| Crystal | Case | Method | Remark | Result |
|---|---|---|---|---|
| a-InGaZnO₄ | O atom (bonded to 2 Ga and 1 Zn at 1.81 to 1.94 Å), defect-free, melt-quenched sample 7 | r²SCAN | such values missed their lab check; a learned potential made the glass | ¹⁷O quadrupole coupling C_Q (eQV_zz/h) 4.67 MHz; quadrupolar asymmetry 0.53 |
| non-crystalline In-Ga oxide of metal composition In:Ga = 1:1 | O atom (bonded to 4 In; 2.69 Å from the defect) at an O vacancy holding two H (charge 0; as two H on metals; the missing O was bonded to 2 In and 1 Ga; nearest metals Ga at 1.9 Å, In at 2.1 Å, In at 2.2 Å, Ga at 3.6 Å and In at 3.7 Å) | HSE06 on r2SCAN geometries | such values missed their lab check; a learned potential made the glass | ¹⁷O quadrupole coupling C_Q (eQV_zz/h) 3.20 MHz |
| amorphous In-Ga-Zn-O (In:Ga:Zn = 2:1:2) | O atom (bonded to 1 In, 1 Ga and 1 Zn at 1.83 to 2.14 Å), defect-free, melt-quenched sample 2 | HSE06 on r2SCAN geometries | such values missed their lab check; a learned potential made the glass | ¹⁷O quadrupole coupling C_Q (eQV_zz/h) -3.53 MHz |
| amorphous In-Ga-Zn-O (In:Ga:Zn = 2:1:3) | O atom (bonded to 3 In and 1 Ga; 3.98 Å from the defect) at an O vacancy (charge 0; the missing O was bonded to 2 In and 1 Zn; nearest metals Zn at 1.7 Å, In at 1.9 Å, In at 2.1 Å, In at 3.3 Å and Zn at 3.5 Å) | LAK on r2SCAN geometries | such values missed their lab check; a learned potential made the glass; it may ionize in a larger cell | ¹⁷O quadrupole coupling C_Q (eQV_zz/h) 1.91 MHz |
| amorphous In-Ga-Zn oxide (In:Ga:Zn = 1:2:1) | O atom (bonded to 1 Ga and 2 Zn; 2.96 Å from the defect) at interstitial H (charge -1; as a hydroxyl; nearest metals Ga at 2.5 Å, Ga at 2.6 Å, Ga at 2.6 Å, In at 2.7 Å and Ga at 3.4 Å) | HSE06 on r2SCAN geometries | such values missed their lab check; a learned potential made the glass; metals trap two of the electrons, and in HSE06 such forms are almost never as stable as charge +1; includes a lasting rearrangement of the glass | ¹⁷O quadrupole coupling C_Q (eQV_zz/h) 5.09 MHz |
| non-crystalline In-Zn oxide of metal composition In:Zn = 1:1 | O atom (bonded to 3 In and 1 Zn; 3.70 Å from the defect) at interstitial H (charge +1; as a hydroxyl; nearest metals In at 2.6 Å, In at 2.6 Å, In at 2.7 Å, In at 2.8 Å and In at 2.8 Å) | r²SCAN | such values missed their lab check; a learned potential made the glass; includes a lasting rearrangement of the glass | ¹⁷O quadrupole coupling C_Q (eQV_zz/h) 1.66 MHz; quadrupolar asymmetry 0.61 |
| amorphous In-Ga-Zn-O (In:Ga:Zn = 1:1:4) | O atom (neighbours Zn at 1.90 Å (which has 4 O), Zn at 1.97 Å (4 O), Zn at 1.98 Å (3 O), Zn at 1.99 Å (5 O); 3.06 Å from the defect) at an O vacancy holding one H (charge +1; as H on metal; the missing O was bonded to 4 Zn; nearest metals Zn at 2.0 Å, Zn at 2.0 Å, Zn at 2.0 Å, Zn at 3.0 Å and Zn at 3.4 Å) | LAK on r2SCAN geometries | such values missed their lab check; a learned potential made the glass | ¹⁷O quadrupole coupling C_Q (eQV_zz/h) -1.44 MHz; quadrupolar asymmetry 0.73 |
| amorphous In-Ga-Zn oxide (In:Ga:Zn = 1:1:2) | O atom (bonded to 2 In and 1 Ga at 1.84 to 2.06 Å), defect-free, quenched sample 2 | r2SCAN with semicore states | such values missed their lab check; a learned potential made the glass | ¹⁷O quadrupole coupling C_Q (eQV_zz/h) 6.29 MHz |
| a-Ga₂O₃ | O atom (bonded to 3 Ga; 3.09 Å from the defect) at interstitial H (charge +1; as a hydroxyl; nearest metals Ga at 2.4 Å, Ga at 2.5 Å, Ga at 2.8 Å, Ga at 3.3 Å and Ga at 3.3 Å) | LAK on r2SCAN geometries | such values missed their lab check; a learned potential made the glass; includes a lasting rearrangement of the glass | ¹⁷O quadrupole coupling C_Q (eQV_zz/h) 5.03 MHz |
| amorphous In-Ga-Zn-O (In:Ga:Zn = 5:1:3) | O atom (bonded to 2 In, 1 Ga and 1 Zn; to 2 In and 1 Ga without the defect; 2.87 Å from the defect) at an O vacancy holding two H (charge 0; as two H on metals; the missing O was bonded to 3 In and 1 Ga; nearest metals Ga at 1.9 Å, In at 2.3 Å, In at 2.3 Å, In at 2.4 Å and In at 3.5 Å) | HSE06 on r2SCAN geometries | such values missed their lab check; a learned potential made the glass | ¹⁷O quadrupole coupling C_Q (eQV_zz/h) 3.30 MHz |
| amorphous In-Ga-Zn oxide (In:Ga:Zn = 10:1:1) | O atom (bonded to 2 In and 1 Ga; 2.87 Å from the defect) at interstitial H (charge -1; as H on metal; nearest metals In at 1.8 Å, In at 2.0 Å, Ga at 3.2 Å, In at 3.3 Å and Zn at 3.5 Å) | r²SCAN | such values missed their lab check; a learned potential made the glass; usually not the lowest form at this charge | ¹⁷O quadrupole coupling C_Q (eQV_zz/h) 3.90 MHz; quadrupolar asymmetry 0.67 |
| amorphous In-Ga-Zn-O (In:Ga:Zn = 4:2:3) | O atom (bonded to 3 In and 1 Zn; 3.71 Å from the defect) at interstitial H (charge -1; as H on metal; nearest metals In at 1.8 Å, In at 2.1 Å, Zn at 2.5 Å, Ga at 2.5 Å and Zn at 3.2 Å) | HSE06 on r2SCAN geometries | such values missed their lab check; a learned potential made the glass; usually not the lowest form at this charge | ¹⁷O quadrupole coupling C_Q (eQV_zz/h) -1.74 MHz |